DFT results

We ran r2SCAN meta-GGA on O<sub>6</sub>Ra<sub>2</sub>ScTa (Fm-3m) and found that its V<sub>zz</sub> at the Ra nucleus is 0.00 ×10²¹ V/m², its V<sub>zz</sub> at the Sc nucleus is 0.00 ×10²¹ V/m², its V<sub>zz</sub> at the Ta nucleus is 0.00 ×10²¹ V/m², its V<sub>zz</sub> at the O nucleus is 1.39 ×10²¹ V/m², its EFG asymmetry (O) is 0.00 and its absolute value of eQV_zz/h at the oxygen nucleus is 0.860 MHz.